surface reaction N2O(ad) → NO(ad) + N(ad) on ethylbenzene-modified Ru(0001) (1.3 molecules nm⁻²), 1.59 nm² cell, PhEt: ethylbenzene
functional: RPBE//rev-vdW-DF2
forward activation barrier from the adsorbed reactant: 0.29 eV
reverse activation energy relative to the separately adsorbed products: 2.19 eV
transition-state energy relative to the gas-phase reactant: -0.07 eV